First-principles data

Calculations on the In_Si-Fe_i complex in Si (charge 0, spin 3/2, about C2v symmetry, nucleus: Si with 3 Si at 2.33 to 2.34 Å, 1 Fe at 2.45 Å and 1 In at 2.62 Å, 2.45 Å from the atom with the most spin, mean of 2 alike) with r2SCAN on HSE06 geometries (remark: the isotropic part lacks core polarization) yield a ²⁹Si a_iso of -6.11 MHz and an anisotropic ²⁹Si hyperfine constant b (A∥ = a + 2b) of -2.93 MHz.